Calculated properties

Crystal & Symmetry & Case & Functional & Remark & Result \\
\hline
HfZrPtS6 & P3m1 & N atom occupying a S lattice site (N_S) (site 5 of 6), 1 in 24 & rVV10 & - & net spin magnetisation per cell 1 μB; highest spin magnetic moment among all atomic sites 0.639 μB \\
W2MoS6 & Cm & freestanding sheet, 2 layers & PET-OMat-S+D3(BJ) (machine-learned potential) & - & energy of cleavage 0.52 J/m^2 \\
In5GaP2Sb4 & Pmm2 & Mg substituting for In (site 4 of 5), 1 in 10 & DFT-LDA & - & theoretical E_LUMO − E_HOMO 0.000 eV \\
Pd6Zn2B (111) & Fm-3m & 4.6 Å film & r²SCAN & - & work function 4.98 eV \\
CaCu4Zn4 (100) & I4/m & 8.2 Å film & HSE03 & doubtful: it includes the strain energy of another functional's geometry & surface energy per unit area 0.61 J/m^2 \\
NbAu2 & P6/mmm & Co substituting for Nb, 1 in 9 & HSE & doubtful & net spin magnetisation per cell 1.899 μB \\
La3IrPt2 & C2/m & - & mBEEF & - & electronic density of states near the Fermi level (within about 0.4 eV) 0.606 states/eV per atom \\
YClBr2 & C2/m & freestanding sheet, 1 layer & r²SCAN+D3(BJ) & - & energy of cleavage 0.15 J/m^2 \\
Sc2GeTe4 (001) & P-1 & 12.8 Å film & PET-OMAD-S (machine-learned potential) & - & surface energy per unit area 0.87 J/m^2 \\
CrIrCo2 & Cmcm & (110) surface, 8.8 Å film & PET-OMat-S (machine-learned potential) & - & surface energy per unit area 2.59 J/m^2 \\
SrPd3CuB & P6/mmm & Ag atom occupying a Pd lattice site (Ag_Pd), 1 in 18 & r²SCAN & - & lattice constant a 5.570 Å; lattice parameter c 7.216 Å; mean distance between the dopant and its 2 nearest neighbours 2.373 Å; volume change per atom 0.651 % \\
Hf4BiAsP2 (11-20) & P-6m2 & 7.5 Å film & HSE & - & theoretical bandgap energy 0.00 eV \\
RbO2F2 (010) & C2/m & 4.4 Å film & GGA-PBEsol & - & electronic density of states near the Fermi level (within about 0.2 eV) 0.977 states/eV per atom \\
CaTaNb2O8 & Cm & - & PBEsol+DMFT & - & max. long-lived d moment (PM state) 0.458 μB; maximum short-time (τ = 0) d-shell moment 1.462 μB; QP mass enhancement 1.573 \\
Ir6NiRu & Cmmm & - & r²SCAN & - & atomic volume 13.8 Å^3/atom \\
SrMgIrO6 (11-20) & P312 & 7.8 Å film & GGA-PBEsol & - & work function 5.04 eV \\
IrRh6Pd & P4/mmm & Ni atom occupying a Pd lattice site (Ni_Pd), 1 in 4 & GGA-PBEsol & - & electronic density of states near the Fermi level (within about 0.4 eV) 1.304 states/eV per atom \\
SrRuRhSi2 (100) & I-4m2 & 4.2 Å film & r²SCAN & - & electronic density of states near the Fermi level (within about 0.2 eV) 0.665 states/eV per atom \\
HfPd & Cmcm & Ag atom occupying a Pd lattice site (Ag_Pd), 1 in 12 & r²SCAN & - & electronic density of states near the Fermi level (within about 0.4 eV) 0.639 states/eV per atom \\
CdZn4S5 & Imm2 & - & SOGGA & - & electron band mass 0.15 m_e \\
CuSn2 (001) & Pnma & 17.6 Å film & r²SCAN+SOC & - & work function 4.51 eV \\
Hg3Mg6Se4S2Te3 & Cm & - & HSE & - & density 4.895 g/cm3; mean nearest-neighbour distance 2.589 Å; lattice constant a 7.484 Å; unit cell dimension b 12.97 Å; lattice parameter c 10.56 Å; lattice parameter β (conventional cell) 90.03 ° \\
Li2AlGaSeTe3 & P1 & - & MACE-MPA-0+D3(BJ) (machine-learned potential) & - & Voigt–Reuss–Hill shear modulus 13.94 GPa; Young's modulus E in the Hill approximation 37.08 GPa; maximum phonon frequency at Γ (simulation cell) 362.0 cm⁻¹; ΔE_mix vs. C2 Li2Al2SeTe3 and C2 Li2Ga2SeTe3 0.156 meV/atom; ν (Hill average) 0.331; isotropic aggregate V_P 3.546 km/s \\
Mo4Te5S3 & Cm & - & SG4 & doubtful: it includes the strain energy of another functional's geometry & heat of formation -0.52 eV atom⁻¹ \\